DFT results

gas-phase silylation Co(Me-amd)2 + SiH4 → Co(Me-amd)(SiH3) + HMe-amd, HMe-amd: N,N'-dimethylacetamidine, Me-amd: N,N'-dimethylacetamidinate / ωB97M-V//ωB97X-D3(BJ) / κ_Eckart (highest TS, 100 °C) 1 / κ_Eckart (highest TS, 200 °C) 1 / κ_Eckart (highest TS, 300 °C) 1 / κ_Eckart (highest TS, 400 °C) 1
protonolysis reaction SiH2ClF(g) + HF(g) → SiH2F2(g) + HCl(g) / ωB97M-V//ωB97X-D3(BJ) / κ_Eckart (highest TS, 100 °C) 1 / κ_Eckart (highest TS, 200 °C) 1 / κ_Eckart (highest TS, 300 °C) 1 / κ_Eckart (highest TS, 400 °C) 1